Calculated properties

| Formula | Symmetry | System | Theory | Remark | Result |
|---|---|---|---|---|---|
| monoclinic In$_{5}$Ga$_{3}$N$_{8}$ | Pm, No. 6 | Ga$_{\mathrm{In}}^{0}$ defect (site 3 of 5), 32-atom supercell, referenced to the pure elements | r2SCAN+D3(BJ)-ATM | - | formation energy -0.71 eV |
| orthorhombic SrZnGa | Imm2, No. 44 | Ar$_{\mathrm{i}}^{0}$ defect, 24-atom supercell, referenced to the pure elements | DFT (PBEsol) | - | formation energy 3.63 eV |
| orthorhombic MgZrNi$_{2}$ | Amm2, No. 38 | - | TASK | - | density of states N(E) averaged over approximately E$_{F}$ ± 0.2 eV 0.601 states/eV per atom; average v$_{F}$ 3.581 10⁵ m/s |
| Ca2AgIn5 | I4/mmm | neutral In interstitial, 32-atom cell | DFT (PBEsol) | - | density of states N(E) averaged over approximately E$_{F}$ ± 0.4 eV 0.423 states/eV per atom |
| monoclinic Au$_{6}$In$_{2}$Sn | C2/m, No. 12 | (1 0 0) face, slab thickness = 8.7 Å | BEEF-vdW | doubtful: it includes the strain energy of another functional's geometry | specific surface energy 0.56 J m-2 |
| cubic Cu$_{3}$AsS$_{4}$ | P-43m, No. 215 | V$_{\mathrm{Cu}}^{0}$ defect, 32-atom supercell, referenced to the pure elements | r2SCAN meta-GGA | - | formation energy 0.81 eV |
| tetragonal Al$_{2}$SbBi | I-42d, No. 122 | - | r2SCAN+rVV10 | - | theoretical min. direct gap 1.093 eV |
| tetragonal Hf$_{4}$CN | I4$_{1}$md, No. 109 | (1 1 0) face, slab thickness = 5.3 Å | vdW-DF2 | - | electron work function 3.91 eV |
| monoclinic SrCa$_{2}$YPd | P2/m, No. 10 | Au$_{\mathrm{Pd}}$ defect, 1 out of 6 | DFT (PBEsol) | - | density of states N(E) averaged over approximately E$_{F}$ ± 0.4 eV 0.918 states/eV per atom |
| tetragonal NbGa | I4$_{1}$/amd, No. 141 | - | HSE06 hybrid DFT | - | theoretical E$_{g}$ 0.00 eV |
| trigonal BaSrPd$_{2}$Zn$_{2}$ | P-3m1, No. 164 | - | r2SCAN meta-GGA | - | density of states N(E) averaged over approximately E$_{F}$ ± 0.4 eV 0.403 states/eV per atom |
| orthorhombic BaIrIn$_{2}$ | Cmcm, No. 63 | (0 0 1) face, slab thickness = 12.1 Å | HSE06 hybrid DFT | - | density of states N(E) averaged over approximately E$_{F}$ ± 0.2 eV 0.392 states/eV per atom |
| Ni4CuIn | F-43m | Ag substituting for Ni, 1 in 16 | HSE06 hybrid DFT | not the ground state; doubtful | substitution energy E$_{sub}$ 0.94 eV |
| orthorhombic SrTiSi$_{2}$O$_{7}$ | Cmcm, No. 63 | Fe$_{\mathrm{Si}}$ defect, 1 out of 8 | DD-RSH-CAM | doubtful | theoretical largest spacing between adjacent energy levels near the Fermi level 4.259 eV |
| monoclinic Cs$_{2}$PbSn$_{2}$Te$_{4}$ | C2/m, No. 12 | (0 1 0) face, slab thickness = 4.4 Å | HSE06 hybrid DFT | - | mean nearest-neighbor separation 2.969 Å; z$_{max}$ − z$_{min}$ of the slab's atomic positions 3.985 Å; separation of the closest pair of atoms 2.732 Å |
| zinc-blende AlAs | - | Sn$_{\mathrm{Al}}$ defect, dopant: Sn, 6.25% | r2SCAN meta-GGA | - | lattice constant a 5.710 Å; mean distance between the dopant and its 4 nearest neighbours 2.672 Å; relative variation of the volume per atom 1.796 % |